[HSE] AlSb (F-43m), Mo substituting for Al, 1 in 16 (remark: doubtful): computed largest Eg near the Fermi energy = 0.850 eV, computed HOMO-LUMO gap = 0.850 eV [measured: undoped AlSb (sphalerite, F-43m): band gap 1.6 eV (298 K)]